First-principles data

At the RPBE level, trigonal LiCaAlF₆ (No. 149) (remark: doubtful: it includes the strain energy of another functional's geometry) shows a total energy with respect to the P3̄1c-ordered phase of 1.797 meV per atom.